Relaxed structures from a DFT study of the aqueous cleavage of the Si-Sb bond of SiF3-SbH2 (a cluster model of antimony-doped silicon) by F⁻; 3 further explicit waters

They can include metastable forms and fragments. Learned potentials proposed many of the starting structures.

The reactants' complex (4 F, 8 H, 3 O, 1 Sb and 1 Si atoms, charge -1, singlet), relaxed in B3LYP-D4 in a continuum of water:
17
pbc="F F F"
F 0.61 -2.29 -0.582
Si 1.302 -1.654 0.726
F 1.358 -2.902 1.747
F 2.84 -1.456 0.292
Sb 0.106 0.354 1.799
F -1.04 0.655 -1.099
O -2.421 -1.511 -0.76
O -1.962 2.873 -0.118
O 1.415 0.637 -1.917
H 1.189 1.403 0.986
H 1.242 0.153 3.088
H -1.882 -0.681 -0.889
H -1.764 -2.222 -0.762
H -1.605 2.018 -0.489
H -1.755 2.827 0.827
H 1.899 1.14 -1.246
H 0.468 0.656 -1.603

The products' complex (4 F, 8 H, 3 O, 1 Sb and 1 Si atoms, charge -1, singlet), relaxed in B3LYP-D4 in a continuum of water:
17
pbc="F F F"
F 2.249 -2.007 1.655
Si 2.112 -0.665 0.719
F 0.477 -0.527 1.252
F 3.749 -0.79 0.32
Sb -0.828 2.624 0.331
F 2.413 0.771 1.452
O -1.892 -1.698 0.603
O 1.687 -0.764 -0.866
O -0.914 -0.706 -1.791
H -1.512 3.978 -0.484
H 0.088 2.201 -1.059
H -1.135 0.239 -1.782
H -2.615 -1.168 0.972
H -1.075 -1.308 0.978
H -1.405 -1.074 -1.019
H -2.131 1.622 -0.171
H 0.731 -0.727 -1.108

An intermediate (4 F, 8 H, 3 O, 1 Sb and 1 Si atoms, charge -1, singlet), relaxed in B3LYP-D4 in a continuum of water:
17
pbc="F F F"
F -0.911 1.668 0.157
Si -1.932 0.279 -0.024
F -2.931 -1.08 -0.258
F -1.411 0.157 -1.592
Sb -0.702 -0.923 1.924
F -3.248 1.257 0.084
O 1.828 1.69 0.241
O 2.472 -0.956 -0.172
O 0.844 -1.468 -2.38
H -0.621 0.489 2.895
H -2.173 -1.411 2.663
H 2.268 -0.002 -0.007
H 1.434 -1.308 -1.606
H 2.04 -1.421 0.563
H 2.142 2.244 -0.489
H 0.85 1.726 0.183
H 0.052 -0.941 -2.184

An intermediate (4 F, 8 H, 3 O, 1 Sb and 1 Si atoms, charge -1, singlet), relaxed in B3LYP-D4 in a continuum of water:
17
pbc="F F F"
F -1.212 -0.884 -1.229
Si -1.14 0.703 -0.672
F -2.766 0.63 -0.19
F 0.553 0.735 -1.039
Sb -0.873 3.142 0.428
F -1.528 1.35 -2.184
O 0.924 -2.223 0.979
O -0.675 -0.146 1.055
O 2.078 -1.48 -1.371
H -1.941 2.895 1.759
H 0.482 2.754 1.424
H 3.012 -1.227 -1.304
H 0.435 -3.052 0.858
H 1.414 -2.078 0.129
H -0.073 -0.962 1.02
H 1.579 -0.633 -1.347
H -0.269 0.476 1.683

An intermediate (4 F, 8 H, 3 O, 1 Sb and 1 Si atoms, charge -1, singlet), relaxed in B3LYP-D4 in a continuum of water:
17
pbc="F F F"
F 1.255 0.379 2.841
Si 2.088 0.718 1.431
F 3.298 -0.276 1.875
F 2.223 2.285 1.855
Sb -3.267 -1.063 -1.634
F 2.838 1.021 -0.033
O 0.482 -0.081 -1.941
O -1.474 -0.592 1.396
O 0.738 0.148 0.561
H -1.95 -1.234 -2.751
H -3.375 0.621 -2.022
H -0.437 -0.409 -2.06
H 0.508 0.77 -2.41
H -1.995 -0.743 0.548
H -1.439 -1.461 1.83
H 0.691 0.097 -0.474
H -0.184 -0.181 0.986

An intermediate (4 F, 8 H, 3 O, 1 Sb and 1 Si atoms, charge -1, singlet), relaxed in B3LYP-D4 in a continuum of water:
17
pbc="F F F"
F -0.455 -0.401 -1.796
Si -1.273 -1.595 -0.906
F -2.087 -2.791 -0.038
F 0.152 -2.331 -0.606
Sb 2.047 -0.449 2.293
F -2.068 -2.032 -2.262
O -1.863 -0.397 0.106
O 0.683 2.046 -1.363
O -0.329 1.538 0.947
H 2.883 -0.461 0.777
H 3.149 0.739 2.903
H -2.443 -0.721 0.813
H -0.989 0.824 0.649
H 0.405 1.169 -1.702
H 1.653 2.017 -1.345
H 0.42 0.997 1.454
H 0.115 1.85 0.076

A reactant or product on its own (3 F, 2 H, 1 Sb and 1 Si atoms, singlet), relaxed in B3LYP-D4 in a continuum of water:
7
pbc="F F F"
F -0.429 0.576 -2.085
Si 0.267 -0.113 -0.807
F -0.232 -1.643 -0.877
F 1.824 -0.198 -1.206
Sb -0.158 1.145 1.396
H -1.738 0.472 1.376
H 0.466 -0.238 2.202
